* Y5Rh3 (space group P6_3/mcm): r2SCAN magnetization M 0.00 μB/atom